Calculated properties

We ran PBEsol on wurtzite ZnO with 50% Mg on the cation sublattice ((0001) film, -1% epitaxial strain, one Zn<sub>24</sub>Mg<sub>24</sub>O<sub>48</sub> SQS supercell) (remark: not checked against measurements) and found that its ε<sub>11</sub>^S (static, ⊥ c) is 7.18 and its static dielectric constant parallel to c at constant strain, ε<sub>∥</sub>^S is 8.13.

When a surface Cl atom (bonded to Si; level with the surface's top heavy atom; one of 8 alike) of Si(100)-(2×1), with one Cl on each dimer atom is calculated with r2SCAN ΔSCF on r2SCAN+rVV10 geometries, the Cl 2p3/2 core ionization energy (vacuum-level reference, calibrated using one measured peak) is 204.56 eV.

When the gas-phase dissociation SiCl3(OSiMe3) → SiCl2(OSiMe3) + Cl is calculated with B2GP-PLYP-D3(BJ)//ωB97X-D3(BJ) (remark: not checked against measurements), the ΔE<sub>diss</sub>(0 K) is 4.75 eV.

We ran r2SCAN with HSE06 band edges on Cu<sub>Ba</sub> in tetragonal BaTiO<sub>3</sub> (remark: the perfect host is probably unstable at 0 K; this method missed its lab check on levels) and found that its no-phonon line energy for electron trapping by the defect in charge state +1 is 1.91 eV, its Franck–Condon shift for electron capture at charge +1 is 1.01 eV, its mean phonon energy of the q → q − 1 electron-capture transition with q = +1 is 71 meV, its lower bound on the Huang–Rhys factor S for electron capture in charge state +1 is 14.3, its classical electron capture barrier ΔE<sub>b</sub> (initial charge +1) is 0.20 eV and its FWHM at room temperature of the luminescence from electron capture by a centre of charge +1 is 0.67 eV.

When tetrakis(dimethylamido)zirconium adsorbed on a full inhibitor layer of bis(dimethylamino)dimethylsilane (bound by SiMe2(NMe2)2 → SiC4H12N* + C2H6N*; 1.1 per nm²) on clean TiN(100) surface (1.78 nm² periodic slab model) is calculated with transition-state theory on rev-vdW-DF2//r2SCAN+rVV10 (remark: not checked against measurements; with estimated vibrations), the log10 of the rate coefficient for molecular desorption in s⁻¹ at 150 °C is 12.0.

When perovskite SrTiO3 with 1 La for Sr and 1 Al for Ti in 4 formula units (lowest arrangement found, (111) film clamped to the lattice of SrRuO3, space group P1, pseudocubic axes a ≤ b ≤ c) is calculated with r2SCAN+rVV10 (remark: this method missed its lab check; functionals disagree on how polar it is; for one orientation of the dopants; the cell is polar, so this may be a frozen ferroelectric's response; r2SCAN+rVV10 missed a lab check of how strain shifts anatase's soft mode; omits the quantum motion that keeps real SrTiO3 non-polar), the soft TO mode frequency for E ∥ a is 75 cm^-1, the frequency of the b-polarised soft phonon is 60 cm^-1, the soft-mode frequency ω<sub>s</sub> in the c direction is 140 cm^-1, the Δε<sub>soft</sub>/ε<sub>ion</sub> along a is 0.22, the relative weight of the soft mode in the phonon part of the permittivity (E ∥ b) is 0.19 and the soft-mode dielectric strength normalised to the sum over all polar phonons (E ∥ c) is 0.23.

When high-temperature V<sub>3</sub>O<sub>5</sub> is calculated with RPBE//rev-vdW-DF2 (remark: not checked against measurements; open d shells are described poorly without a U), the enthalpy of formation at 298 K from solid V and O<sub>2</sub> gas at 1 bar (harmonic approximation) is -2.146 eV per atom.

We ran optB88-vdW//r2SCAN+rVV10 on the reaction O-H* + Ru(tmm)(CO)3 → O-Ru(CO)3(tmm·H)* (Ru(tmm)(CO)3 = tricarbonyl(trimethylenemethane)ruthenium) at a full inhibitor layer of acetic acid (bound by AcOH + OH* → C2H3O2* + H2O; 3.4 per nm²) on amorphous SiO2 with 4.1 OH per nm² (1.45 nm² cell) (remark: not checked against measurements; one patch of a glass that a learned potential made; the slab has a lower form) and found that its reaction energy from the separated reactants to the adsorbed products is 0.56 eV.

When gaseous OsOCl2⁻ (doublet, anion of: dichlorooxoosmium) is calculated with ωB97X-D3(BJ), the distance between Os and O is 1.682 angstrom, the center-to-ligand Os-Cl separation is 2.274 angstrom, the Cl-Os-Cl bond angle is 125 degrees, the Cl-Os-O bond angle (min.) is 117 degrees and the largest Cl–Os–O bond angle is 118 degrees.

We ran PBE0-D3(BJ)//ωB97X-D3(BJ) on the gas-phase dissociative electron attachment e⁻ + (CH2SiH2)3 → C3H11Si3 (SMILES [CH]1[SiH2]C[SiH2]C[SiH2]1) + H⁻ (parent molecule: 1,3,5-trisilacyclohexane) (remark: not checked against measurements) and found that its thermodynamic energy threshold E<sub>thr</sub> at 0 K is 3.48 eV.

We ran optB88-vdW//rev-vdW-DF2 on the elementary step cyclo[C(C(C)(CH<sub>3</sub>))CHCHC(CH<sub>2</sub>)CHCH]* + O* -> cyclo[C(C(C)(CH<sub>3</sub>))CHCC(CH<sub>2</sub>)CHCH]* + OH* on the Ru(0001) surface (remark: not checked against measurements) and found that its reaction energy with each species adsorbed separately is 1.12 eV.

We ran r2SCAN+rVV10 on butanethiol adsorbed on Si-H/NH-terminated β-Si<sub>3</sub>N<sub>4</sub>(0001) (6.0 and 6.0 nm⁻², respectively) (1.50 nm² periodic slab model) and found that its dipole moment change per cell upon adsorption (positive end outward = positive) is 0.21 e Å, its zero-point correction to the adsorption energy, ΔE<sub>ZPE</sub> is 0.02 eV and its molar entropy of adsorption (harmonic) at 250 °C and 1 bar is -162 J/(mol K).

When a surface O atom (bonded to H and 2 Zn; accepting an H bond from O; 1.8 Å below the surface's top heavy atom; one of 2 alike) of OH-terminated amorphous InGaZnO<sub>4</sub> (6.9 OH nm⁻²) is calculated with r2SCAN+rVV10 (remark: one small patch, and a learned potential made the glass; the surface is metastable, as it has a lower form), the d(O–H) is 0.96 angstrom, the d(O–Zn) is 1.98 angstrom and the length of the hydrogen bond accepted from oxygen, measured between H and the acceptor is 1.82 angstrom.

When interstitial F in amorphous In-Ga-Zn oxide (In:Ga:Zn = 10:1:1) (at a site where it rests at charge -1 as a fluoride ion, with F bonded to In at 2.16 Å, In at 2.33 Å, In at 2.52 Å, Fermi level at the conduction band minimum, against ½F2) is calculated with DD-PBE0 (remark: a learned potential made the glass; not checked against measurements; one site in one model), the E<sub>f</sub> (q = -1) is -3.17 eV.

We ran ωB97M-V//ωB97X-D3(BJ) on the gas-phase oxidative addition Pt(acac)2 + Si2H6 → Pt(SiH3)2(acac)2 (acac: acetylacetonate) and found that its Eckart-barrier tunneling enhancement factor at the highest saddle point at 100 °C is 1.1, its Eckart-barrier tunneling enhancement factor at the highest saddle point at 200 °C is 1, its Eckart-barrier tunneling enhancement factor at the highest saddle point at 300 °C is 1 and its Eckart-barrier tunneling enhancement factor at the highest saddle point at 400 °C is 1.

We ran RPBE ΔSCF on r2SCAN+rVV10 geometries on a surface Co atom (bonded to 7 Si, and to Si of the adsorbate; 0.4 Å below the adsorbate-free surface's top heavy atom) beside intact adsorbed SiH2(NEt2)2 on adsorbate-free CoSi<sub>2</sub>(111) cut to expose an intact Si-Co-Si sandwich layer (areal coverage of 0.91 per square nanometer) (remark: its lab check passed, but had no case like this; partly dissociated, with a bond stretched by over 18%; its calibration, in a metal, may not carry over; at best metastable, as a reacted form is lower) and found that its cobalt 2p3/2 electron binding energy below the Fermi level after calibration against a single experimental peak is 778.68 eV.

We ran r2SCAN+rVV10 on an unsupported (110) slab of rutile SnO<sub>2</sub> (space group P42/mnm) containing 4 cation layers (2×1 supercell, 1 NH<sub>3</sub> adsorbed on each surface per 43 Å² cell) (remark: not checked against measurements; sensitive to the arrangement of H; the k-mesh can miss a band edge) and found that its electron affinity E<sub>vac</sub> − E<sub>C</sub> (bulk E<sub>C</sub>, avg. of both faces) is 4.56 eV.

We ran PBEsol (partly with r2SCAN force constants) + T-matrix and Boltzmann transport on B<sub>C</sub> in diamond (C) (neutral charge state, 1 unpaired electron, defect concentration 1 × 10²⁰ cm⁻³) (remark: the same calculation in r2SCAN missed its lab check; leaves out scattering by the defect's spin or reorientation; the change in the bonds probably reaches beyond the atoms calculated; rough, as its electronic state depends on the k-points; the force constants are rough; sensitive to a small gap between the defect's levels) and found that its average phonon-defect scattering rate at 4 THz is 0.23 ns⁻¹, its average phonon-defect scattering rate at 6 THz is 1.0 ns⁻¹, its average phonon-defect scattering rate at 8 THz is 2.9 ns⁻¹, its average phonon-defect scattering rate at 12 THz is 14 ns⁻¹, its average phonon-defect scattering rate at 16 THz is 73 ns⁻¹ and its average phonon-defect scattering rate at 24 THz is 44 ns⁻¹.

We ran r2SCAN-D4/SMD//B3LYP-D4 on Ge–Cl bond cleavage in Ge(OH)<sub>3</sub>-Cl by F⁻ in aqueous solution (1 M etchant, 3 more waters treated explicitly, associative channel) (remark: this method missed its lab check) and found that its free energy of activation ΔG<sub>act</sub> (25 °C, max. rise from reactants or any prior minimum) is 14.1 kJ/mol and its log10 of the reaction rate per bond in 1/s from the Eyring equation at 25 °C with 1 M etchant is 10.3.

We ran RPBE ΔSCF on r2SCAN+rVV10 geometries on a Cl atom (bonded to Mo, and to Ni of the surface) of intact adsorbed MoCl5 on clean (010) face of orthorhombic NiSi (Pnma, shortest axis b) (areal coverage of 0.89 per square nanometer) (remark: not checked against measurements; the thin slab distorts; the surface is metastable, as it has a lower form; partly dissociated, with a bond stretched by over 18%; at best metastable, as a reacted form is lower) and found that its chemical shift of the chlorine 2p3/2 binding energy relative to chlorine bonded to hydrogen in HCl vapour, corrected by adding the work function of the adsorbate-free surface is -4.44 eV.

We ran r2SCAN-D4//ωB97X-D3(BJ) on the gas-phase dissociative ionization e⁻ + SiMe3F → SiMe2F + CH3⁺ + 2 e⁻ (remark: not checked against measurements) and found that its thermodynamic energy threshold E<sub>thr</sub> at 0 K is 13.89 eV.

We ran r2SCAN on an O atom (bonded to 1 In and 2 Ga; 3.63 Å from the defect) at interstitial H (charge -1; as a hydroxyl; nearest metals Ga at 2.3 Å, Ga at 2.4 Å, In at 2.6 Å, Ga at 2.8 Å and Ga at 3.0 Å) in amorphous InGaO_x (In/Ga = 1/5) (remark: such values missed their lab check; a learned potential made the glass; metals trap two of the electrons, and in HSE06 such forms are almost never as stable as charge +1) and found that its oxygen-17 quadrupolar coupling C_Q is 6.32 MHz and its EFG tensor asymmetry is 0.53.

When N<sub>B</sub> in h-BN (P6<sub>3</sub>/mmc) (at the measured lattice, charge 0, atom: B with 3 N at 1.44 to 1.45 Å, 2.5 Å from the defect) is calculated with HSE06 ΔSCF on r2SCAN geometries (remark: such values missed their lab check, which had only other elements), the B 1s BE shift vs. pristine crystal is 0.12 eV.

We ran DD-RSH-CAM on Ta<sub>Ge</sub> in α-GeTe (R3m) (remark: a charge may not be stable; a further charge may be stable; this method missed its lab check) and found that its maximum stable charge state, q<sub>max</sub> is 3 e.

We ran RPBE//rev-vdW-DF2 on the reaction AlH(Me-amd)* → Al(Me-amd)* + H* on Al/Ni-terminated NiAl(110) (Me-amd: N,N'-dimethylacetamidinate) (remark: this method puts whole depositions too far uphill) and found that its reaction energy with each species adsorbed separately is -0.09 eV.

When polar orthorhombic (Pca21) HfO2 with Mn on 6.25% of the cation sites and compensating vacancies on 3.12% of the O sites (stress-free, one quasi-random Hf30Mn2O62 cell, lowest unconstrained path found for polarization reversal in 32 formula units) is calculated with PBEsol (remark: not checked against measurements), the polarization switching barrier is 33.8 meV per formula unit.

We ran binary-encounter-Bethe (BEB) theory on Hartree-Fock orbitals with an ωB97M-V threshold on gaseous InEtCl2 (name: dichloro(ethyl)indium) (remark: not checked against measurements) and found that its σ<sub>max</sub> (total electron-impact ionization) is 15.1 Å² and its E(σ<sub>max</sub>) for electron-impact ionization is 74 eV.

We ran PBE0-D3(BJ)//ωB97X-D3(BJ) on the gas-phase dissociative electron attachment e⁻ + MoO2Cl2(NHMe2) → MoOCl2(NHMe2)⁻ + O (remark: not checked against measurements) and found that its thermodynamic energy threshold E<sub>thr</sub> at 0 K is 4.44 eV.

We ran PBEsol (partly with r2SCAN force constants) + T-matrix and Boltzmann transport on W on C's site in 3C-SiC (F-43m) (charge +2, W relaxed off the site, no free-carrier scattering) (remark: the same calculation in r2SCAN missed its lab check on dopants that give free carriers; the defect's scattering is probably a little low; may not be converged in the phonon mesh; from a small supercell, whose images affect the defect strongly) and found that its number density of defects degrading the 300 K lattice thermal conductivity by 10% is 1.1e+18 cm^-3 and its number density of defects degrading the 300 K lattice thermal conductivity by 50% is 2.2e+19 cm^-3.

When an O atom (bonded to 1 In, 1 Ga and 1 Zn at 1.77 to 2.13 Å) in amorphous In-Ga-Zn-O (In:Ga:Zn = 1:3:2) (pristine, quenched model 5) is calculated with r2SCAN (remark: such values missed their lab check; a learned potential made the glass), the oxygen-17 quadrupolar coupling C_Q is 4.25 MHz and the EFG tensor asymmetry is 0.53.

When an isolated pair of neutral Fe and Sb atoms (lowest electronic state found, the interaction energy over the bare nuclei's repulsion) is calculated with scalar-relativistic r2SCAN (remark: not checked against measurements), the screening function Φ(R = 1.3 Å) is 0.00291, the screening function Φ(R = 1.4 Å) is 0.00200, the screening function Φ(R = 1.5 Å) is 0.00135, the screening function Φ(R = 1.6 Å) is 0.000862, the screening function Φ(R = 1.8 Å) is 0.000270 and the screening function Φ(R = 2 Å) is -4.69e-05.

We ran r2SCAN on an additional O atom in a-Ru<sub>72</sub>B<sub>28</sub> (in one cell, at the most stable site, with nearby atoms B 1.40, B 1.44, Ru 2.03 Å away) (remark: a learned potential made the glass) and found that its oxygen vibrational wavenumber in the fixed host (lowest of three modes) is 223 cm^-1, its ν<sub>2</sub> of O (fixed host, ν<sub>1</sub> ≤ ν<sub>2</sub> ≤ ν<sub>3</sub>) is 616 cm^-1 and its vibration frequency of the stiffest of the three oxygen modes in a static host is 808 cm^-1.